V5Ir (Cmmm), (010) facet, 6.2 Å film; GGA-PBEsol; E_vac − E_F: 4.8 eV
Pd3Sn2S2 (I213), neutral Sn vacancy, 28-atom cell, from the pure elements; r²SCAN+D3(BJ) (remark: doubtful: the cells may differ in a second way, such as a distortion that only some of them made, so their differences needn't come from the stated change); energy of formation: 1.4 eV
SnS (P21/m); M06-SX; calculated band gap: 0.9 eV; vs experiment: SnS (Pnma): band gap 1.08 eV (300 K, optical absorption)
Sr2Ru3O8 (C2/m), (110) facet, 5.4 Å film; AM05; total magnetic moment per atom: 0.1 μB/atom
TiPdCuIn (F-43m), (110) facet, 4.4 Å film; LDA; E_vac − E_F: 4.4 eV
CsAuI4O12 (C2), neutral I vacancy (site 2 of 2), 36-atom cell; GGA-PBEsol; mean outward relaxation of the nearest neighbours around the defect: -0.820 angstrom; maximum host-atom displacement: 1.563 angstrom
MgSc2SnO6 (R3), Ag replacing Mg, 1 in 4; PBEsol+SOC; net spin magnetic moment per cell: 0.993 μ_B; max. atomic spin moment m_s: 0.407 μ_B; maximum absolute site-resolved orbital moment m_orb: 0.109 μ_B
scotlandite (PbSO3), (010) facet, 8.0 Å film; revTPSS (remark: doubtful: it includes the strain energy of another functional's geometry); surface energy: 0.4 J m⁻²
Ge3SSeTe (Cm); PET-OMat-S (machine-learned potential); lowest optical-branch frequency at the BZ center (negative for an imaginary mode): 62.77 cm⁻¹
InAl2N2As (Cm), neutral Al vacancy (site 1 of 4), 36-atom cell; HSE (remark: doubtful: a label or description may not fit the structure that was computed); average DOS within approximately ±0.4 eV of the Fermi level: 0.058 states/eV per atom
Sn4S7O (R3); GGA-PBEsol; formation energy per atom: -0.3 eV/atom
U2SbN2 (I4/mmm), (101) facet, 7.3 Å film; HISS; max. atomic spin moment m_s: 1.577 μ_B
MnCo2Ga3 (P4/mmm); GGA-PBEsol; formation energy per atom: -0.3 eV/atom
Sn3Ge4Si5 (Pm), As replacing Ge (next to 2 Ge and 2 Si), 1 in 8; r²SCAN+SOC (remark: doubtful: it includes the strain energy of another functional's geometry); energy of substitution: 0.4 eV
TaRuCoGa (F-43m), neutral Ru antisite on the Co site, 32-atom cell; GGA-PBEsol; mean outward relaxation of the nearest neighbours around the defect: 0.031 angstrom; maximum host-atom displacement: 0.037 angstrom
C3Se2Cl4 (P2_1/m), neutral Cl antisite on the Se site, 36-atom cell, from the pure elements; r²SCAN+D3(BJ); energy of formation: 0.8 eV
MnFeCoNi (P3m1), (11-20) facet, 3.7 Å film; HSE; calculated band gap: 0.0 eV
KNCO (R3m), (11-20) facet, 12.5 Å film; GGA-PBEsol; electron affinity: 1.4 eV
SrNiSn2 (P2_1/m); AM05; average DOS within approximately ±0.4 eV of the Fermi level: 0.504 states/eV per atom
Ni6SnTeSe (I4mm), (100) facet, 3.7 Å film; r²SCAN; surface energy: 1.3 J m⁻²
3R-AgAlO2, Cr replacing Al, 1 in 16; HSE (remark: doubtful: it includes the strain energy of another functional's geometry); energy of substitution: 1.9 eV
Sc4N2Te3 (Pnma), Cl replacing Te (4-fold site), 1 in 12; LC-ωPBE (remark: doubtful); calculated largest eigenvalue gap in the neighborhood of the Fermi level: 3.986 eV; calculated E_LUMO − E_HOMO: 3.986 eV
Y2Sc2BBr5 (C2/m), Cl replacing Br (next to 3 Sc and 1 Y), 1 in 15; HSE; average DOS within approximately ±0.4 eV of the Fermi level: 0.302 states/eV per atom
Dy2O2S (P-3m1), (11-20) surface, 3.8 Å film; GGA-PBEsol; E_vac − E_F: 3.8 eV